DFT results

1. amorphous indium gallium zinc oxide with an atomic ratio of In:Ga:Zn = 1:2:1, random O atom, defects: none: r²SCAN with a full core hole (remark: such values missed their lab check; a learned potential made the glass) site-averaged O K-edge XANES onset energy (64 sites, 0.25 Mb cross-section criterion, 1 eV broadening, energy scale aligned with the measured ZnO peak) 532.27 eV, lower end of the range of oxygen K-edge onsets across 64 sites (defined at 0.25 Mb, 1 eV spectral broadening, energy axis calibrated with the measured ZnO peak) 531.06 eV, 64-site maximum of the O K-shell photoabsorption threshold Eth (0.25 Mb crossing, 1 eV smearing, calibrated to the experimental ZnO peak position) 533.23 eV, variability (1 SD) of the O K-edge absorption threshold across 64 sites 0.46 eV, O K-edge absorption onset averaged over the 6 sites bonded to 2 Ga and 1 Zn (0.25 Mb threshold, 1 eV broadening, calibrated to the measured ZnO peak) 532.64 eV, 3-site average of the K-shell photoabsorption threshold Eth of O in 3-fold Ga coordination (0.25 Mb crossing, 1 eV smearing, calibrated to the experimental ZnO peak position) 532.89 eV
2. 3C-silicon carbide in F-43m, no. 216, Ag atom occupying a Si lattice site, net spin moment: 2 μB for charge -1, 1 μB for charge -2: HSE06 hybrid DFT (remark: the spin is unsure) E(1−/2−) - E_VBM 2.06 eV, E_CBM - E(1−/2−) 0.17 eV
3. adsorbate-free AlN(10-10), band of the C-H stretch of CH3 bonded to N (the 2nd highest in wavenumber of 6 such; 2 modes per cell) at the reacting site after the step Hf(NMe2)4 → Hf(NMe2)3* + NMe2*, cell area 0.9 nm²: DFT (PBEsol) (remark: the product may have lower forms) harmonic vibrational frequency (intensity-weighted average) 3035 cm^-1
4. cubic BAs in F-43m, interstitial Si, neutral: r²SCAN + T-matrix and Boltzmann transport (remark: this method missed its lab check; its structure depends on the supercell's size) phononic thermal conductivity at 300 K with 1 × 10¹⁷ defects per cubic centimeter 1410 W/(m K), 300 K lattice thermal conductivity at a defect density of 1E18 cm-3 1100 W/(m K), κL at 300 K with 1 × 10¹⁹ defects/cm³ 405 W/(m K), kph (300 K, defect conc. 1e20 cm⁻³) 88.6 W/(m K)